Calculated properties

- Ga2Au2La3 (C2/m): r2SCAN formation energy -0.78 eV per atom
- Sn2NiCu3Au2 (Amm2): LDA (remark: doubtful: it includes the strain energy of another functional's geometry) formation energy -0.02 eV per atom
- Ti2SiAsTe2 (P-4m2): r2SCAN+rVV10 formation energy -0.72 eV per atom
- Ru7Al (Fm-3m): OFR2 formation energy 0.03 eV per atom
- BiSb3P4Se4 (P1): MACE-MPA-0+D3(BJ) (machine-learned potential) formation energy 0.00 eV per atom
- Sn5Co2Lu4 (C2/m): MACE-MPA-0 (machine-learned potential) formation energy -0.53 eV per atom
- Sn2Cu2YCa (P-3m1): r2SCAN formation energy -0.57 eV per atom
- TiIn2F6 (C2/m): PBEsol formation energy -2.63 eV per atom
- SnAg2Mn (Fm-3m): MS2 (remark: doubtful: it includes the strain energy of another functional's geometry) formation energy 0.07 eV per atom
- Al2CdO4 (R3m): SevenNet-0 (machine-learned potential) formation energy -2.42 eV per atom [lab value: Al2CdO4 (cubic): formation enthalpy -1916.9 kJ/mol, or -2.8382 eV/atom (298 K)]
- IrPt9Mg2 (P4/mmm): PET-OMat-S (machine-learned potential) formation energy -0.36 eV per atom
- ZnCoTi2 (P4/mmm): RPA@r2SCAN formation energy -0.24 eV per atom
- BaRhSeO6 (P312): PBEsol formation energy -1.40 eV per atom
- Sb2O2Te (I4/mmm): SCAN+rVV10 formation energy -0.84 eV per atom
- MnP-type VS: SevenNet-0 (machine-learned potential) formation energy -0.92 eV per atom [lab value: VS (phase not stated): formation enthalpy -45 kcal/mol (298 K)]
- Ce2SeH4 (R-3m): PBEsol formation energy -0.89 eV per atom